First-principles data

- bond cleavage in CH3NH* yielding CH3N* and H* on the Mo/N-terminated (001) facet of β-phase Mo2N: harmonic transition-state theory on r²SCAN+rVV10//rev-vdW-DF2 (remark: the same calculation in rev-vdW-DF2 missed its lab check on barriers) log10 of the forward rate constant in s⁻¹ (200 °C) 0.9, log10 of the forward rate constant in s⁻¹ (300 °C) 3.1, log10 of the forward rate constant in s⁻¹ (400 °C) 4.6, log10 of the backward rate constant in s⁻¹ (300 °C, per site at unit coverages) -0.1